DFT-PBEsol run on Mg₂Zn₃CdSe₄Te₂ in P1 finished: static relative permittivity = 9.8
DFT (r2SCAN) run on BaSr₃Cl₄Br₄ in I4mm finished: static relative permittivity = 7.8